Computed values

cubic sodium oxide (Fm-3m) was studied in PBE, where its mean high-frequency relative permittivity equals 3.246, its mean long-wavelength refractive index equals 1.802 and its linear birefringence (e-ray index minus o-ray index) equals 0.000.